Computed values

compound & symmetry & system & method & remark & result \\
\hline
bare Si0.5Ge0.5(100), with buckled dimers (p(2×2)) & - & GeH4 adsorbed, 1.22 nm² cell & transition-state theory on optB88-vdW//r2SCAN+rVV10 & not checked against measurements; one random arrangement of the alloy & Arrhenius parameter Ea of molecular desorption at 250 °C 0.34 eV; decadic logarithm of the molecular desorption rate constant in s⁻¹ at 150 °C 10.7; decadic logarithm of the molecular desorption rate constant in s⁻¹ at 250 °C 11.5; decadic logarithm of the molecular desorption rate constant in s⁻¹ at 350 °C 12.0; decadic logarithm of the molecular desorption rate constant in s⁻¹ at 450 °C 12.4 \\
In-Ga-Zn oxide (amorphous, 2:1:1 metal atomic ratio) & - & In atom (neighbours O at 2.06, 2.09, 2.10, 2.22 and 2.35 Å; nearest metal Ga at 3.12 Å), non-defective cell, melt-quench realization 4 & r²SCAN & not checked against measurements; a learned potential made the glass & In 1s binding energy shift without final-state effects, relative to the In average in the defect-free film 0.10 eV \\
zirconium(IV) silicate (ZrSiO4) & I41/amd & silicon-site gadolinium & HSE06 & - & shortest Gd–O bond length, q = +3 2.02 Å; off-center displacement of Gd (charge state +3) 1.55 Å; shortest Gd–O bond length, q = +2 2.06 Å; off-center displacement of Gd (charge state +2) 1.37 Å; shortest Gd–O bond length, q = +1 2.04 Å; off-center displacement of Gd (charge state +1) 0.69 Å \\
nickel monosilicide (NiSi) & Pnma & suspended (010)-oriented film, 1.84 nm in thickness,, thickness: 11 atomic layers, adsorbate: N (ordered, top side only), coverage: 3.5 atoms/nm² & PBEsol on rescaled r2SCAN geometries & - & Fermi-level DOS normalized per conductor atom 0.299 states/(eV atom) \\
BOC(CF3)(CHC(CF3)(O)) adsorbed on Rh(111) & - & - & rev-vdW-DF2 & this method missed its lab check & formation energy relative to BH3(g), H2O(g), CH4(g), HF(g) and H2(g) 6.08 eV \\
N at the Rh/TaN coincidence phase boundary, (111) plane of Rh against the Ta-terminated (0001) plane of WC-type TaN & - & Γ = 1/1.00 atoms/nm², 16:13 interface supercell, twisted by 13.9°, TaN lattice strained 1.5% and 1.5% & r²SCAN & this method missed its lab check; an idealized interface, with no sites tried inside the TaN; the host has moments that may be an artifact; the conductor would break within itself first & Rice-Wang strengthening energy per solute atom (positive = strengthening, negative = embrittling), solute remaining on the TaN surface -2.35 eV; change in work of separation per unit area, solute on the TaN fracture surface -0.38 J m-2 \\
amorphous In2O3 & - & O atom (bonded to 3 In; 2.97 Å from the defect) at an O vacancy (charge +2; the missing O was bonded to 4 In; nearest metals In at 2.3 Å, In at 2.5 Å, In at 2.5 Å, In at 2.6 Å and In at 3.1 Å) & LAK on r2SCAN geometries & such values missed their lab check; a learned potential made the glass & C_Q(¹⁷O) 5.60 MHz \\
BaPtSn3 & I4mm & r2SCAN structure & r2SCAN+SOC & - & Sharvin conductance per unit area through the (001) plane 0.276 ×10¹⁵ S/m²; Sharvin conductance per unit area through the (100) plane 0.333 ×10¹⁵ S/m²; Sharvin conductance per unit area through the (110) plane 0.319 ×10¹⁵ S/m²; Sharvin conductance per unit area through the (101) plane 0.332 ×10¹⁵ S/m²; Sharvin conductance per unit area through the (111) plane 0.321 ×10¹⁵ S/m² \\
elemental silicon (Si) & - & nickel at an interstitial site next to substitutional carbon, Cs geometry, charge q = 0 & RPBE at r2SCAN's lattice & further local modes may be missing & mean bond length d_C–Si from the defect C to its 4 nearest Si atoms (64-atom host supercell, 1×1×1 k-mesh) 2.009 Å \\
PSG with a 1:8 P:Si atomic ratio (modeled as Si32P4O74) & - & reaction Si-O + HBr → Si-Br + H-O of one molecule with one Si-O bond, breaking one 1.63 Å bond, chosen for its low saddle-point energy, between an attacked Si with 4 O ligands and a leaving O linking 2 Si at an angle of 127° & transition-state theory on r2SCAN+rVV10 & not checked against measurements; the glass is a bond-switching model; rough, as the saddle's unstable mode wasn't resolved; no tunnelling or back reaction & log₁₀ A (pre-exponential factor A in s⁻¹, with zero-point correction, 25 °C) 11.6; log10 of the first-order rate constant in s⁻¹ at 400 °C for a molecule adjacent to the bond 5.2; reaction rate per bond at 400 °C in equilibrium with a gas reservoir at 1 bar (log10 of the value in s⁻¹) 0.2; log₁₀ A (pre-exponential factor A in s⁻¹, with zero-point correction, 400 °C) 11.7; log10 of the first-order rate constant in s⁻¹ at 900 °C for a molecule adjacent to the bond 7.9; reaction rate per bond at 900 °C in equilibrium with a gas reservoir at 1 bar (log10 of the value in s⁻¹) 2.3 \\
gaseous CH3CHF2 & - & name: 1,1-difluoroethane & ωB97X-D3(BJ) & - & distance between bonded carbon and hydrogen atoms 1.091 Å; internuclear separation R(C–C) 1.504 Å; distance between bonded carbon and fluorine atoms 1.368 Å \\
O3 on aminated monoclinic-phase HfO2(001), 3.8 μ₂-NH2 and 3.8 μ₂-OH per nm² & - & non-dissociative adsorption, θ = 0.95 nm⁻² & r2SCAN+rVV10 & the surface is metastable, as it has a lower form; at best metastable, as a reacted form is lower in r2SCAN+rVV10; a bond of the surface opens & adsorbate net charge from Bader analysis -0.89 e; ΔE_vac on adsorption 0.54 eV \\
substitutional Ag impurity at a lattice site 4.6 Å beneath the (110) surface of Ta & - & - & rev-vdW-DF2 & - & vertical position of Ag above the clean surface's outermost atoms -4.58 Å; shift of Ag from its lattice site 0.00 Å; shortest Ag–Ta distance 2.91 Å; q_Bader(Ag) -0.94 e; greatest distance moved by a host atom 0.05 Å \\
OH-terminated amorphous TiO2 (4.1 OH nm⁻²) & - & reaction O-H* + Ru(dmpd)2 → O-Ru(dmpd)* + Hdmpd (Ru(dmpd)2 = bis(2,4-dimethylpentadienyl)ruthenium), 1.46 nm² of surface per supercell & rev-vdW-DF2//r2SCAN+rVV10 & r2SCAN+rVV10 missed its lab check on barriers; one patch of a glass that a learned potential made & ΔE‡ (from the adsorbed state) 0.66 eV; transition-state energy relative to the separated reactants -0.45 eV \\
antipolar orthorhombic (Pbca) Hf0.5Zr0.5O2 with Sr on 9.38% of the cation sites and compensating vacancies on 4.69% of the O sites & - & stress-free, one quasi-random Zr15Hf14Sr3O61 cell & LDA & not checked against measurements & energy referenced to the polar Pca21 structure -27.3 meV per formula unit \\
reaction [Zr(OH)4(H2O)2] + CH2O2 ⇌ [Zr(CHO2)(OH)3(H2O)2] + H2O in aqueous solution & - & ligand, in any protonation state: formate & PBE0-D3(BJ)/SMD//B3LYP-D4 with no outer waters & not checked against measurements, and ωB97M-V/SMD's mean absolute error on binding constants is 8.1 log units & log_10 K (25 °C) 6.6 \\
amorphous ZrO2 on an amorphous Al2O3 substrate & - & model's 4 O atoms bonded to three Zr and one Al in the amorphous ZrO2 in a stack & PBEsol on HSE06 geometries & atoms' shifts narrowly missed their lab check; one small model of the interface & mean initial-state O 1s BE shift vs. the mean line inside the a-ZrO2 0.14 eV; minimum initial-state O 1s core-level shift relative to the mean line inside the amorphous ZrO2 0.05 eV; highest initial-state O 1s binding energy shift with respect to the average inside the a-ZrO2 0.20 eV \\
p(2×1)-O/Mo(110) (0.5 ML, threefold hollow) & - & Zr atom (bonded to 3 N and 5 C, and to 2 O of the surface) of intact adsorbed ZrCp(NMe2)3, coverage = 0.89/nm2 & r2SCAN ΔSCF on r2SCAN+rVV10 geometries & not checked against measurements; at best metastable, as a reacted form is lower; less sure for a transition metal in a compound & core-level Zr 3d5/2 binding-energy shift (relative to Zr bonded to 3 N and 5 C in gaseous ZrCp(NMe2)3, after adding the adsorbate-free surface's work function) 0.64 eV; initial-state part of the Zr 3d5/2 shift (relative to Zr bonded to 3 N and 5 C in gaseous ZrCp(NMe2)3, after adding the adsorbate-free surface's work function) 3.02 eV; final-state (screening) part of the Zr 3d5/2 shift (relative to Zr bonded to 3 N and 5 C in gaseous ZrCp(NMe2)3, after adding the adsorbate-free surface's work function) -2.38 eV \\
tantalum(IV) carbide (TaC) & Fm-3m & randomly distributed substitutional F on C sites, mean over directions with stationary atoms, defect-to-lattice-site ratio 2.9:100, or 6% of the carbon positions & LDA + Kubo-Greenwood on PBEsol geometries & not checked against measurements & electrical resistivity in the T → 0 limit 52.0 uOhm cm; residual resistivity per unit defect concentration 18 μΩ cm per % of sites \\
BaPtP & P213 & r2SCAN-relaxed structure & PBEsol + Boltzmann transport with a constant relaxation time & the same calculation in r2SCAN missed its lab check on Hall coefficients for a constant mean free path; the mean Hall coefficient's sign depends on the scattering that is assumed & ordinary low-field Hall coefficient RH at 295 K (negative for electrons) -2.38 ×10⁻¹⁰ m³/C \\
pristine copper (111) substrate & - & C atom (bonded to 3 H and C) of intact adsorbed Si(nPr)(OMe)3, coverage = 0.67/nm2 & PBEsol ΔSCF on r2SCAN+rVV10 geometries & its lab check passed, but had no case like this; the hole is probably overscreened in this small cell & C 1s core-level binding energy (CLBE, Fermi-level reference, aligned to one measured peak) 284.96 eV \\
SiHF3 on Si-terminated TaSi2(10-12) & - & - & optB88-vdW//rev-vdW-DF2 & the same calculation in rev-vdW-DF2 missed its lab check; some starts fell apart, so it may be short-lived & binding energy to the surface (negative if bound) -0.31 eV; formation energy referenced to gas-phase HF, SiH4 and H2 -4.38 eV \\
gallium mononitride (GaN) & - & cobalt at an interstitial site, charge +2, spin 3/2, about C3v symmetry, nucleus: Co with 3 N at 2.04 Å and 6 Ga at 2.32 to 2.58 Å, part of the defect and with the most spin & HSE06 & not checked against measurements & cobalt-59 electric quadrupole coupling constant eQV_zz/h 103 MHz; nuclear quadrupole coupling asymmetry η 0.00 \\
intermediate in the aqueous cleavage of the Ge-Ge bond of Ge(GeH3)(OH)2-GeH3 (a cluster model of germanium) by F⁻ & - & 3 further explicit waters, etchant at 1 mol/L, direct path with no adduct; at this point: with the bond broken and a new group on the center & ωB97M-V/SMD//B3LYP-D4 & - & charge of the central Ge in Knizia's intrinsic atomic orbital scheme 1.39 e; leaving Ge atom charge (IAO) -0.39 e; Wiberg bond order (WBO) of the new germanium–fluorine bond 0.60 \\
single tantalum adatom on suspended monolayer WSe2 (1H polytype) without defects & - & - & HSE06+rVV10 on r2SCAN+rVV10 geometries & not checked against measurements; a trap on the path costs more to leave; the highest hop lies on one face, not in the crossing; assumes that the spin changes freely & Eb for penetration through the sheet, from the landing site 0.37 eV \\
P21/c ZrO2 with 6.25% of the cations replaced by Y, charge-balanced by O vacancies at 1.56% site concentration & - & in-plane lattice fixed to the polar phase's (111) plane at +3% biaxial strain, most stable orientation of this phase, one Zr30Y2O63 special quasirandom structure & LDA & not checked against measurements & mean static k value at fixed strain 20.5; static permittivity normal to the film at fixed strain, with its long axis at about 55° to the film's normal, its twofold axis at about 55° to the film's normal and the normal within its obtuse angle 20.4; one third of the trace of the optical dielectric tensor 5.32; lowest principal static dielectric constant at constant strain 17.3; intermediate principal value of the clamped static dielectric tensor 21.6; highest principal static relative permittivity at constant strain 22.6 \\
the aqueous cleavage of the Si-O bond of Si(OH)F2-OSiH3 (a cluster model of SiO2) by OH⁻ with N(CH3)4⁺ & - & 3 further explicit waters, etchant at 1 mol/L, its parts already together, associative path & PBE0-D3(BJ)/SMD//B3LYP-D4 & this method missed its lab check & Gibbs free energy of association of the separated reactants into the reactant complex at 25 °C -43.2 kJ/mol; free energy of TS1 with respect to the isolated reactants at 25 °C (Si–O formation with 2 H transfers) 14.5 kJ/mol; free energy ΔG of the reaction intermediate referenced to infinitely separated reactants (adduct, 25 °C) -53.2 kJ/mol; ΔG(isolated reactants → transition state 2) for cleavage of the Si–O bond at 25 °C -2.1 kJ/mol; ΔGPC relative to isolated reactants (T = 25 °C) -41.1 kJ/mol \\
reaction Pt(PF3)4(g) + 2 SiH3Cl(g) → PtSi(s) + 4 PF3(g) + SiCl2(g) + 3 H2(g) & - & - & RPBE//rev-vdW-DF2 & this method missed its lab check, putting depositions too far uphill & reaction energy (electronic) 1.49 eV; thermodynamic driving force as ΔG of reaction at 200 °C, each gas at 1 bar -2.28 eV; thermodynamic driving force as ΔG of reaction at 300 °C, each gas at 1 bar -2.98 eV; thermodynamic driving force as ΔG of reaction at 400 °C, each gas at 1 bar -3.67 eV \\
hafnium zirconate (HfZrO4) & Pc & oxygen-site carbon next to hafnium-site aluminum, ordered alloy, lowest-energy configuration for each charge state & DD-r2SCAN & the pair may not be bound; its two charges lie on unlike sites or axes; not checked against measurements & charge-state transition level (-3/0) referenced to the VBM 3.99 eV; rate of change with pressure of ET − EV for the (0/-3) level 7 meV/GPa; pressure derivative of the (0/-3) level depth below the conduction-band minimum 7 meV/GPa \\
cobalt disilicide (CoSi2) & - & open step edge parallel to [11-2] between (111) terraces, unreconstructed fluorite lattice, single-height step modelled by a stepped (132) surface, terraces 7.5 Å across capped by a whole Si-Co-Si triple layer, third most favourable edge in PBEsol with chemical potentials halfway between their limits, 4-coordinate Co as the most undercoordinated atom, 1 Si atom missing per repeat compared with the bulk and terraces & LDA on rescaled PBEsol geometries & such dipoles came out smaller than the few measured ones & step dipole moment per repeat unit (positive when it reduces the work function) 0.659 D \\
CsCl-type MgAu & - & - & RPBE & not checked against measurements & total Fermi surface area, summed over both spins 33.6 Å⁻²; Fermi velocity averaged over the Fermi surface 13.7 ×10⁵ m/s; electronic density of states at the Fermi energy, N(EF) 0.291 states/(eV atom) \\
pristine ruthenium (0001) substrate & - & surface Ru atom (bonded to H and 9 Ru; level with the adsorbate-free surface's top heavy atom; one of 2 alike) beside reacted SiH2(NEt2)2 (split into C8H20N2Si (on Ru) and 2 × H (on Ru)), coverage = 0.63/nm2 & PBEsol ΔSCF on r2SCAN+rVV10 geometries & its lab check passed, but had no case like this; other products may be lower & Ru 3d5/2 core-level binding energy (CLBE, Fermi-level reference, aligned to one measured peak) 279.65 eV; Ru 3d5/2 chemical shift referenced to the substrate's own Ru 3d5/2 line -0.34 eV \\